Compound, Space group, System, Functional, Result
orthorhombic BaCaAg₂SeTeF₂, #44, -, DFT (PBEsol), volume 21 Å³ per atom
tetragonal In₄AlPAs₄, #119, "(100) slab, film thickness 8.4 Å", hybrid DFT (HSE06), ionization energy 5.4 eV
orthorhombic HfSn₂SiO₈, #71, "(010) slab, film thickness 9.8 Å", rMS-RPBEl, calculated smallest direct gap 1.422 eV
monoclinic Mg₂Cd₂ZnS₅, #8, "(010) slab, film thickness 8.0 Å", DFT (PBEsol), surface energy 0.5 J/m²